Computed values

compound & symmetry & theory & result \\
\hline
Sr3Rh8B6 & Fmmm & DFT (r2SCAN) & Bader volume averaged over Sr sites 16.3 Å³; Bader volume averaged over Rh sites 17.1 Å³; Bader volume averaged over B sites 8.7 Å³ \\
tetragonal ScTiGe & No. 129 & DFT (r2SCAN) & Bader volume averaged over Sc sites 12.2 Å³; Bader volume averaged over Ti sites 14.2 Å³; Bader volume averaged over Ge sites 29.4 Å³ \\
tetragonal Sc$_{2}$ZrZn$_{3}$ & No. 123 & DFT (r2SCAN) & Bader volume averaged over Sc sites 12.2 Å³; Bader volume averaged over Zr sites 17.3 Å³; Bader volume averaged over Zn sites 22.9 Å³ \\
tetragonal Mg$_{2}$ZnAsN & No. 123 & DFT (r2SCAN) & Bader volume averaged over Mg sites 5.5 Å³; Bader volume averaged over Zn sites 12.2 Å³; Bader volume averaged over As sites 33.5 Å³; Bader volume averaged over N sites 15.8 Å³ \\
rhombohedral Sr$_{3}$Rh$_{2}$P & No. 167 & DFT (r2SCAN) & Bader volume averaged over Sr sites 21.4 Å³; Bader volume averaged over Rh sites 33.5 Å³; Bader volume averaged over P sites 29.2 Å³ \\
hexagonal La$_{2}$Ru$_{12}$As$_{7}$ & No. 174 & DFT (r2SCAN) & Bader volume averaged over La sites 19.4 Å³; Bader volume averaged over Ru sites 15.9 Å³; Bader volume averaged over As sites 14.8 Å³ \\
tetragonal BaIr$_{4}$Ge$_{6}$ & No. 121 & DFT (r2SCAN) & Bader volume averaged over Ba sites 21.9 Å³; Bader volume averaged over Ir sites 20.4 Å³; Bader volume averaged over Ge sites 16.8 Å³ \\
tetragonal Y$_{5}$RhIn$_{4}$ & No. 123 & DFT (r2SCAN) & Bader volume averaged over Y sites 17.7 Å³; Bader volume averaged over Rh sites 27.8 Å³; Bader volume averaged over In sites 33.8 Å³ \\
orthorhombic KSrNb$_{2}$O$_{6}$F & No. 71 & DFT (r2SCAN) & Bader volume averaged over K sites 20.6 Å³; Bader volume averaged over Sr sites 15.4 Å³; Bader volume averaged over Nb sites 9.6 Å³; Bader volume averaged over O sites 16.0 Å³; Bader volume averaged over F sites 11.4 Å³ \\
trigonal Ti$_{10}$Si$_{7}$ & No. 162 & DFT (r2SCAN) & Bader volume averaged over Ti sites 10.9 Å³; Bader volume averaged over Si sites 21.3 Å³ \\
tetragonal Sr$_{2}$RhZn$_{3}$Sn$_{4}$ & No. 115 & DFT (r2SCAN) & Bader volume averaged over Sr sites 20.3 Å³; Bader volume averaged over Rh sites 24.6 Å³; Bader volume averaged over Zn sites 19.5 Å³; Bader volume averaged over Sn sites 28.5 Å³ \\
monoclinic Rb$_{3}$Sr$_{2}$PaTe$_{6}$ & No. 12 & r2SCAN+rVV10 & Bader volume averaged over Rb sites 30.4 Å³; Bader volume averaged over Sr sites 20.8 Å³; Bader volume averaged over Pa sites 22.4 Å³; Bader volume averaged over Te sites 53.9 Å³ \\
monoclinic NaLiTeSe$_{3}$ & No. 11 & r2SCAN+rVV10 & Bader volume averaged over Na sites 9.4 Å³; Bader volume averaged over Li sites 3.7 Å³; Bader volume averaged over Te sites 22.6 Å³; Bader volume averaged over Se sites 37.8 Å³ \\
Li4RhGeO6 & C2 & DFT (r2SCAN) & Bader volume averaged over Li sites 2.9 Å³; Bader volume averaged over Rh sites 10.7 Å³; Bader volume averaged over Ge sites 6.1 Å³; Bader volume averaged over O sites 12.7 Å³ \\
orthorhombic TeS & No. 19 & r2SCAN+rVV10 & Bader volume averaged over Te sites 34.3 Å³; Bader volume averaged over S sites 30.1 Å³ \\
NiPdPtZn & I-4m2 & DFT (r2SCAN) & Bader volume averaged over Ni sites 10.7 Å³; Bader volume averaged over Pd sites 15.2 Å³; Bader volume averaged over Pt sites 18.1 Å³; Bader volume averaged over Zn sites 10.3 Å³ \\
Bi3SbAs4 & Pm-3m & r2SCAN+rVV10 & Bader volume averaged over Bi sites 25.7 Å³; Bader volume averaged over Sb sites 26.0 Å³; Bader volume averaged over As sites 26.1 Å³ \\
hexagonal TiNbCAs & No. 187 & DFT (r2SCAN) & Bader volume averaged over Ti sites 8.9 Å³; Bader volume averaged over Nb sites 12.6 Å³; Bader volume averaged over C sites 12.9 Å³; Bader volume averaged over As sites 20.6 Å³ \\
trigonal Th$_{2}$CH$_{2}$ & No. 164 & DFT (r2SCAN) & Bader volume averaged over Th sites 22.8 Å³; Bader volume averaged over C sites 17.3 Å³; Bader volume averaged over H sites 8.3 Å³ \\
triclinic C$_{18}$H$_{12}$FNO$_{3}$ & No. 2 & r2SCAN+rVV10 & Bader volume averaged over C sites 9.3 Å³; Bader volume averaged over H sites 5.9 Å³; Bader volume averaged over O sites 16.4 Å³; Bader volume averaged over N sites 11.3 Å³; Bader volume averaged over F sites 15.6 Å³ \\
monoclinic Y$_{2}$Mn$_{4}$Cu$_{3}$C$_{3}$ & No. 15 & DFT (r2SCAN) & Bader volume averaged over Y sites 13.8 Å³; Bader volume averaged over Mn sites 10.8 Å³; Bader volume averaged over Cu sites 16.9 Å³; Bader volume averaged over C sites 11.3 Å³ \\
Y5Co3 & I4/mcm & DFT (r2SCAN) & Bader volume averaged over Y sites 19.2 Å³; Bader volume averaged over Co sites 29.4 Å³ \\
B2 ErZn & - & DFT (r2SCAN) & Bader volume averaged over Er sites 17.9 Å³; Bader volume averaged over Zn sites 25.3 Å³ \\
Ca4SiN4 & P21/c & DFT (r2SCAN) & Bader volume averaged over Ca sites 13.2 Å³; Bader volume averaged over Si sites 3.7 Å³; Bader volume averaged over N sites 19.3 Å³ \\
trigonal UZr$_{2}$Se$_{6}$ & No. 162 & r2SCAN+rVV10 & Bader volume averaged over U sites 20.3 Å³; Bader volume averaged over Zr sites 13.5 Å³; Bader volume averaged over Se sites 33.1 Å³ \\
orthorhombic ScMgRu & No. 63 & DFT (r2SCAN) & Bader volume averaged over Sc sites 11.2 Å³; Bader volume averaged over Mg sites 7.5 Å³; Bader volume averaged over Ru sites 34.2 Å³ \\
Ni6SnGe & P4/mmm & DFT (r2SCAN) & Bader volume averaged over Ni sites 11.2 Å³; Bader volume averaged over Sn sites 14.6 Å³; Bader volume averaged over Ge sites 12.5 Å³ \\
WC-type MoP & - & DFT (r2SCAN) & Bader volume averaged over Mo sites 13.7 Å³; Bader volume averaged over P sites 15.2 Å³ \\
triclinic CsPBr$_{3}$ & No. 2 & r2SCAN+rVV10 & Bader volume averaged over Cs sites 38.4 Å³; Bader volume averaged over P sites 21.4 Å³; Bader volume averaged over Br sites 38.2 Å³ \\
CuNbN2 & R-3m & DFT (r2SCAN) & Bader volume averaged over Cu sites 14.9 Å³; Bader volume averaged over Nb sites 9.8 Å³; Bader volume averaged over N sites 12.4 Å³ \\
VCoRuSi & F-43m & DFT (r2SCAN) & Bader volume averaged over V sites 8.9 Å³; Bader volume averaged over Co sites 11.2 Å³; Bader volume averaged over Ru sites 16.6 Å³; Bader volume averaged over Si sites 12.0 Å³ \\
triclinic CsAg$_{2}$AuBr$_{8}$ & No. 2 & r2SCAN+rVV10 & Bader volume averaged over Cs sites 42.3 Å³; Bader volume averaged over Ag sites 22.6 Å³; Bader volume averaged over Au sites 21.3 Å³; Bader volume averaged over Br sites 33.5 Å³ \\